DFT results

## BVO₄ in I4̄, uniaxial strain ε = +0.8% along [110]
vdW-DF results
remark: doubtful
m_h* (harmonic average over directions): 2.736 m₀

## WSeS in P-6m2, -1.5% uniaxial strain along [11-20]
GFN1-xTB (tight binding) results
m_h* (harmonic average over directions): 0.747 m₀
strain energy per atom: 2.481 meV/atom
uniaxial stress σ (positive in tension): -3.027 GPa

## alpha-TeVO₄, uniaxial strain ε = +3% along [100]
PBE results
remark: doubtful
m_h* (harmonic average over directions): 4.112 m₀

## CdI2-type HfS₂, uniaxial strain ε = +1% along [11̄00]
PBE+D3(BJ) results
m_h* (harmonic average over directions): 0.669 m₀
strain energy per atom: 0.873 meV/atom
uniaxial stress σ (positive in tension): 1.374 GPa

## Cs₂TeSe₂ in Cmc2₁
PW91 results
m_h* (harmonic average over directions): 1.594 m₀

## Sn₃SiGe₅C₉ in P31m, -2% (0001) biaxial strain
PBEsol results
m_h* (harmonic average over directions): 0.403 m₀
average in-plane stress (tensile positive): -8.956 GPa

## TlBiI₄ in Cmmm
GLLB-SC results
m_h* (harmonic average over directions): 0.447 m₀

## orthorhombic BiNbO₄
r2SCAN results
m_h* (harmonic average over directions): 2.540 m₀

## MnCl2 in C2/m
LDA results
remark: doubtful
m_h* (harmonic average over directions): 1.926 m₀

## cubic CaSnO₃
r2SCAN results
remark: doubtful
m_h* (harmonic average over directions): 1.040 m₀

## wolframite-type MgWO4 in P2/c, -0.8% biaxial strain in the (100) plane
PBEsol results
remark: doubtful
m_h* (harmonic average over directions): 2.385 m₀

## ordered In₀.₂₅Ga₀.₇₅P in R3m
LAK results
m_h* (harmonic average over directions): 0.313 m₀